DFT results

## Nb₂B₃ in Cmcm, (001) slab, film thickness 7.8 Å
DFT (r2SCAN) results
WF: 4.1 eV

## Y₂Sb in I4/mmm, (100) slab, film thickness 8.7 Å
hybrid DFT (HSE06) results
WF: 3.2 eV

## Ag2Al in C2/c, (001) surface, 9.2 Å film
DFT (PBEsol) results
WF: 4.6 eV

## PtNi2Si3 in R3m, (11-20) surface, 5.6 Å film
MS0 results
remark: doubtful: the cells may differ in a second way, such as a distortion that only some of them made, so their differences needn't come from the stated change
WF: 4.9 eV